1. Pn-3m Cu2O(110) on I-42d CuAlTe2(110): r2SCAN+rVV10 work of separation W_sep 1.13 J m⁻², minimum distance across the interface d_min 1.79 Å, interface dipole potential -0.237 eV
2. cubic LaSe(100) on top of orthorhombic LaOS(201): r2SCAN+rVV10 (remark: this method failed a lab check: work of separation) work of separation W_sep 2.49 J m⁻²